DFT results

When a substitutional O impurity at the N site (ON) in InNTi2 (R3m) (substitution level 1/7) is calculated with GGA-PBEsol, the energy of substitution is -0.97 eV.

When a (100)-oriented surface of Ge2Ni7Si (I4/mmm) (7.2 Å thick) is calculated with r2SCAN+rVV10, the D(E) averaged from about 0.2 eV below to about 0.2 eV above EF is 0.720 states/eV per atom.

When a (100)-oriented surface of Ag2GaZn8 (C2/m) (13.4 Å thick) is calculated with r2SCAN meta-GGA, the mean nearest-neighbour distance is 2.655 Å, the slab thickness between the outermost nuclei is 12.37 Å and the shortest interatomic distance is 2.594 Å.

We ran DFT-LDA on a substitutional Zn impurity at the Mo site (ZnMo) in Al5Mo (R-3c) (substitution level 1/8) and found that its D(E) averaged from about 0.4 eV below to about 0.4 eV above EF is 0.326 states/eV per atom.

When an ultrathin sheet of Ga2Mg2S2Se3 (P-3m1) (2L) is calculated with TM, the computed Eg^dir is 1.126 eV.

When a neutral At-on-Br antisite in GeBrAt (P3m1) (27-atom cell, from the pure elements) is calculated with rVV10, the E_form is 0.84 eV.

We ran MS1 on BaF10SrY2 (C2/m) (remark: doubtful: it includes the strain energy of another functional's geometry) and found that its alloy formation enthalpy from the Immm parent compounds SrYF5 and BaYF5 is -7.100 meV per atom.

We ran r2SCAN+SOC on Ir5Mo (C2/m) (remark: doubtful: it includes the strain energy of another functional's geometry) and found that its enthalpy of formation is -0.19 eV per atom.

When a neutral Y-on-In antisite (YIn) in InPd4Sc2Y (R-3m) (supercell size: 32 atoms) is calculated with MS-PBEl, the D(E) averaged from about 0.4 eV below to about 0.4 eV above EF is 0.576 states/eV per atom.

We ran r2SCAN meta-GGA on the (001) surface of PtSbAs (P21/c) (12.5 Å film) and found that its surface formation energy is 0.83 J m-2.

We ran GGA-PBEsol on a thin film exposing the (100) face of Au2Cu8Si (thickness t ≈ 13 Å (ordered-cell indices), Li substitution at the outermost Au sites) and found that its D(E) averaged from about 0.2 eV below to about 0.2 eV above EF is 0.322 states/eV per atom.

When the (10-11) surface of Li2ZrF6 (P-31m) (9.5 Å film) is calculated with HISS, the computed E_gap is 9.69 eV.

When a neutral Ti vacancy in TiCoAl4 (Amm2) (36-atom cell) is calculated with HISS, the D(E) averaged from about 0.4 eV below to about 0.4 eV above EF is 0.343 states/eV per atom.

When a (110)-oriented surface of Cr8W (I4/mmm) (12.1 Å thick) is calculated with r2SCAN meta-GGA, the surface formation energy is 3.60 J m-2.

When an ultrathin sheet of Br2Cd (R-3m) (3L) is calculated with rVV10, the IP is 7.29 eV.

When NbCo5 (Cmmm) is calculated with GGA-PBEsol, the atomic volume is 11.3 Å³/atom.

We ran r2SCAN meta-GGA on the (111) surface of RhPt3 (Pm-3m) (4.5 Å film) (remark: doubtful) and found that its D(E) averaged from about 0.2 eV below to about 0.2 eV above EF is 2.032 states/eV per atom.

We ran GGA-PBEsol on a substitutional Zn impurity at the Si site (ZnSi) in full-Heusler Co2FeSi (substitution level 1/8) and found that its D(E) averaged from about 0.4 eV below to about 0.4 eV above EF is 0.965 states/eV per atom, its spin polarization around the Fermi energy is -60.56 %, its M_tot per cell is 42.43 μB and its maximum local spin moment is 2.765 μB.

We ran HLE16 on Mg5P4Sr (P-3m1) and found that its average ε∞ is 6.826, its mean long-wavelength refractive index is 2.613 and its extraordinary minus ordinary refractive index is 0.062.

When Si substituting for S (site 2 of 3) in Ag3PS4 (Pmn21) (1 in 16) is calculated with r2SCAN+rVV10, the energy of substitution is 2.39 eV.

When Al2C2CrNb3 (P3m1) is calculated with HISS, the D(E) averaged from about 0.4 eV below to about 0.4 eV above EF is 0.263 states/eV per atom.

When SrTe3 (P-42_1m) is calculated with HSE06 hybrid DFT, the conduction-band effective mass is 0.21 m_e.

When CoRh (I4_1/amd) is calculated with HSE06 hybrid DFT, the D(E) averaged from about 0.2 eV below to about 0.2 eV above EF is 0.491 states/eV per atom, the spin polarization around the Fermi energy is -63.60 % and the maximum local spin moment is 2.245 μB.

We ran HSE06 hybrid DFT on a neutral C interstitial in SnGe14C (P3m1) (48-atom cell) and found that its D(E) averaged from about 0.4 eV below to about 0.4 eV above EF is 0.050 states/eV per atom.

When a substitutional Ca impurity at the Mg site (CaMg) in wolframite-type MgMoO4 (substitution level 1/4) is calculated with MS-B86bl (remark: doubtful: it includes the strain energy of another functional's geometry), the energy of substitution is -0.70 eV.

We ran rev-vdW-DF2 on a (110)-oriented surface of Ag4Pd5Zn (P4/mmm) (8.0 Å thick) and found that its computed E_gap is 0.00 eV.

We ran GGA-PBEsol on Cu4In3Pd3Sn2 (Cm) and found that its atomic volume is 18.4 Å³/atom.

We ran r2SCAN meta-GGA on Zn substituting for In in LiInP2O7 (P21) (1 in 4) and found that its M_tot per cell is 1 μB and its maximum local spin moment is 0.166 μB.

We ran HSE06 hybrid DFT on F2O4Pb2Se (C2/c) and found that its computed E_gap is 4.90 eV.

When NbPtTa4 (Amm2) is calculated with GGA-PBEsol (remark: doubtful: the cell and its end members may not have kept one structure), the alloy formation enthalpy from the Cmmm parent compounds Nb5Pt and Ta5Pt is -11.86 meV per atom.

We ran HSE03 on a (11-20)-oriented surface of BaPtSr (P3m1) (8.8 Å thick) (remark: doubtful: it includes the strain energy of another functional's geometry) and found that its surface formation energy is 0.51 J m-2.

When a (010)-oriented surface of Nb3Ta10 (P-1) (5.4 Å thick) is calculated with r2SCAN+SOC, the D(E) averaged from about 0.2 eV below to about 0.2 eV above EF is 1.489 states/eV per atom.